We ran r2SCAN on the O4Tl2W (01-12) surface in P-3m1 and found that its surface energy is 0.18 J/m2.

We ran r2SCAN+rVV10 on diaspore-type HO2Sc and found that its net magnetic moment is 0.00 μB/atom.